Simulation summary

gas-phase reaction ZnMe(NEtMe) → ZnMe + NEtMe | ωB97M(2)//PBE0-D3(BJ) (remark: not checked against measurements) | BDE at 298 K 305.0 kJ mol⁻¹